First-principles data

[HSE06] rhombohedral InScO3 (space group R-3): calculated band gap = 4.92 eV
[r²SCAN+rVV10] hexagonal MoWSe2S2 (space group P-6m2): shear modulus = 39 GPa, Young's modulus = 95 GPa
[PBEsol] monoclinic V3In2MgAgO12 (space group C2/c): shear modulus = 28 GPa, Young's modulus = 76 GPa
[the study of a defect (r²SCAN, against HSE06's band edges, with one trapped carrier's self-interaction removed)] InAlP2 (space group I-42d), Ca on In's site: defect's formation energy in mid-gap, under the growth that favours it = 1.51 eV
[r2SCAN] orthorhombic CuY2BaO5 (space group Pnma): net magnetic moment = 0.00 μB/atom
[r2SCAN] rhombohedral AlCo3O6 (space group R3): bulk modulus = 272 GPa
[r²SCAN+rVV10] Cu2InBS4 (space group I-4): formation energy = -0.52 eV/atom
[r²SCAN+rVV10] tetragonal ScPd2LiTe2 (space group P-4m2), (001) surface (remark: may be polar): surface energy = 1.03 J/m2